First-principles data

| formula | case | method | remark | result |
|---|---|---|---|---|
| V_O in a-In-Zn-O (In:Zn = 1:2) | 26 sampled sites that can trap electrons, Fermi level at the conduction band minimum | HSE06 | a learned potential made the glass; not checked against measurements | share of sites whose stable charge is 0 15 % |
| an O vacancy in amorphous In-Ga-Zn oxide (In:Ga:Zn = 1:2:1) | 32 sampled sites that can trap electrons, Fermi level at the conduction band minimum | HSE06 | a learned potential made the glass; not checked against measurements | share of sites whose stable charge is 0 56 %; share of sites whose stable charge is +2 44 % |